C6H8I4Hg2N2 in P-1 | PET-MAD-S 1.6+D3(BJ) (machine-learned potential) | ΔH_f: -0.22 eV atom⁻¹
monoclinic Ru3Co4Ni in Pm, No. 6 | DFT-r2SCAN | total magnetic moment per atom: 1.04 μB per atom
orthorhombic WInO4 in Cmmm, No. 65, +2% uniaxial strain along [010] | DFT-HSE06 (remark: doubtful: the k-mesh, or the interpolation on it, may be too coarse) | electronic density of states near the Fermi level (within about 0.2 eV): 0.055 states/eV per atom
trigonal FeCoSe in P-3m1, No. 164 | PBEsol+DMFT | largest screened d-shell local moment in the paramagnetic phase: 2.400 μ_B | largest unscreened (instantaneous) d-shell local moment: 2.664 μ_B
V2NbGe2 in P4/mbm | DFT-r2SCAN | electronic density of states near the Fermi level (within about 0.2 eV): 0.797 states/eV per atom
YPdP in P-6m2 | PET-OMat-S (machine-learned potential) | bulk elastic modulus: 115 GPa
monoclinic Mg4MnCd3S4Te4 in Cm, No. 8, +3% uniaxial strain along [010] | TPSSh | highest spin moment of any atom: 4.442 μ_B
tetragonal W3In in P4/mmm, No. 123 | DFT-r2SCAN | electronic density of states near the Fermi level (within about 0.2 eV): 0.502 states/eV per atom | Voigt–Reuss–Hill shear modulus: 90.84 GPa | Young's modulus E in the Hill approximation: 237.3 GPa | elastic stiffness coefficient c11: 286.4 GPa | elastic stiffness coefficient c12: 198.7 GPa | elastic stiffness coefficient c13: 154.4 GPa
YAlGeO5 in Pbam, +4.5% biaxial strain in the (010) plane | DFT-r2SCAN (remark: doubtful) | harmonic mean of the directional hole effective masses: 3.509 m0
tetragonal CS2 in P4_2/mnm, No. 136, +2.25% biaxial strain in the (001) plane, other dimensions held | DFT (LDA) | lowest optical phonon frequency at Γ (imaginary shown as negative): 36.55 1/cm
monoclinic MgZnSnO4 in Cm, No. 8 | WC | CBM effective mass: 0.26 m0
tetragonal TaNbCo2Al4 in P-4m2, No. 115 | DFT-PBEsol | ΔH_f: -0.22 eV atom⁻¹
hexagonal NbCo2 in P6_3/mmc, No. 194, -1.5% biaxial strain in the (10-10) plane | DFT-r2SCAN | calculated bandgap: 0.00 eV; vs experimental value: unstrained NbCo2 (MgCu2 type, Fd-3m): band gap 0 eV (a metal, no gap)
orthorhombic Ge2PbC2 in Ima2, No. 46, on the lattice of Ge2SnC2 | DFT-r2SCAN | electronic density of states near the Fermi level (within about 0.2 eV): 0.339 states/eV per atom
cubic BaLa2O4 in Fd-3m, No. 227 | HSE06+BSE | n at 589 nm including e–h interaction: 2.030
monoclinic Si2CGe in C2/m, No. 12 | MS1 (remark: doubtful: a label or description may not fit the structure that was computed) | electronic density of states near the Fermi level (within about 0.2 eV): 0.248 states/eV per atom